{"formula": "Y3RhAu2Zn3", "sg": "P-62m", "xc": "DFT-r2SCAN", "R at λ = 450 nm [%]": 56, "R at λ = 550 nm [%]": 46, "R at λ = 633 nm [%]": 61, "R at λ = 650 nm [%]": 62}
{"formula": "SrScIn", "sg": "P63/mmc", "xc": "DFT-r2SCAN", "R at λ = 450 nm [%]": 44, "R at λ = 550 nm [%]": 51, "R at λ = 633 nm [%]": 57, "R at λ = 650 nm [%]": 56}
{"formula": "NiAl2", "sg": "I4/mcm", "xc": "DFT-r2SCAN", "R at λ = 450 nm [%]": 47, "R at λ = 550 nm [%]": 56, "R at λ = 633 nm [%]": 71, "R at λ = 650 nm [%]": 72}
{"formula": "ScRhPtAl", "sg": "F-43m", "xc": "DFT-r2SCAN", "R at λ = 450 nm [%]": 36, "R at λ = 550 nm [%]": 35, "R at λ = 633 nm [%]": 51, "R at λ = 650 nm [%]": 54}
{"formula": "TaRu3Si2", "sg": "P4/mmm", "xc": "DFT-r2SCAN", "R at λ = 450 nm [%]": 45, "R at λ = 550 nm [%]": 47, "R at λ = 633 nm [%]": 42, "R at λ = 650 nm [%]": 40}
{"formula": "CaAu4Si2", "sg": "Cmmm", "xc": "DFT-r2SCAN", "R at λ = 450 nm [%]": 51, "R at λ = 550 nm [%]": 47, "R at λ = 633 nm [%]": 56, "R at λ = 650 nm [%]": 55}
{"formula": "TiCu2Zn3", "sg": "P63/mmc", "xc": "DFT-r2SCAN", "R at λ = 450 nm [%]": 44, "R at λ = 550 nm [%]": 42, "R at λ = 633 nm [%]": 51, "R at λ = 650 nm [%]": 53}
{"formula": "SrCaRhGa", "sg": "R3m", "xc": "r²SCAN+rVV10", "R at λ = 450 nm [%]": 52, "R at λ = 550 nm [%]": 51, "R at λ = 633 nm [%]": 50, "R at λ = 650 nm [%]": 49}